With GGA-PBEsol, we obtain for VWSi4 [C2/m] (+3% uniaxial strain along [010]) a density of states within about 0.2 eV of the Fermi level of 0.324 states/eV per atom, an energy relative to the unstrained cell of 8.676 meV/atom and a uniaxial stress, positive in tension of 7.253 GPa.